DFT results

DFT (PBEsol) predicts that MnHg2S3 [I-4m2] (+1.5% biaxial strain in the (100) plane) has a net magnetization of 0.0 μ_B/atom.
DFT (PBEsol) predicts that NiAs-type CrSb [P63/mmc] (spins ferromagnetic) has a net magnetization of 1.3 μ_B/atom.